DFT results

[rev-vdW-DF2] splitting of H₂* into 2 H* on Al-terminated Al₃Ta(110) with Ta precoverage of 15.8 per nm², periodic surface cell of 1.4 square nanometres (remark: not checked against measurements; an adsorbed state may be short-lived; it may split as it lands): reaction energy (each species adsorbed separately) = -1.82 eV
[DD-r2SCAN] B4 OZn, Bi atom occupying a Zn lattice site, total spin moment of 0 μB in the +3 charge state and 1 μB in the +2 charge state (remark: such values missed their lab check): relaxation energy (charge +3, from the geometry of charge +2) = 1.11 eV, relaxation energy (charge +2, from the geometry of charge +3) = 1.20 eV
[r2SCAN+rVV10] Pca2₁ Hf₀.₅Zr₀.₅O₂ with La on 3.12% and P on 3.12% of the cation sites, cell and ions relaxed to zero stress, single Hf₁₅Zr₁₅LaPO₆₄ SQS cell, single-domain state, 1 along the long axis, 3 along P measured from the fluorite phase (remark: not checked against measurements): piezoelectric constant d33 = -2.0 pm/V, piezoelectric constant d31 = -3.3 pm/V, piezoelectric constant d32 = -2.0 pm/V, piezoelectric constant d15 = -1.9 pm/V, piezoelectric constant d24 = 8.3 pm/V, piezoelectric constant d33,f of a clamped film (along c) = -3.83 pm/V
[r2SCAN+rVV10] Pca2₁ ZrO₂ with Sr on 3.12% and W on 3.12% of the cation sites, cell relaxed to zero stress, single Zr₃₀SrWO₆₄ SQS, all units switched together via the tetragonal structure: volume per cation site (at the transition state) = 34.36 Å³, calculated band gap (at the transition state) = 3.17 eV